First-principles data

## D022 VNi3 [I4/mmm], at 8 GPa
GGA-PBE results
density of states within about 0.2 eV of the Fermi energy: 0.668 states/eV per atom
Fermi-surface average of v_F: 2.724 10⁵ m/s
direction-averaged ω_p: 3.849 eV
ab-plane unscreened plasma frequency: 3.903 eV
c-axis Drude plasma frequency: 3.740 eV
directionally averaged resistivity–mean free path product: 11.70 10⁻¹⁶ Ω m²

## GaAlCs2S4 [C2, no. 5], (001) in-plane biaxial strain of -2.4%
MS2 results
hole effective mass (harmonic mean over directions): 2.077 m_0
strain energy: 4.793 meV/atom
average in-plane stress (σ_xx + σ_yy)/2 (tensile > 0): -0.817 GPa

## TlHgGd [P63/mmc, no. 194]
r²SCAN results
remark: doubtful
density of states within about 0.2 eV of the Fermi energy: 0.472 states/eV per atom
electron spin polarization in an energy window around E_F: 4.28 %

## Hf2ZrS3Se3, sheet
GGA-PBEsol results
ionization potential (IP): 5.75 eV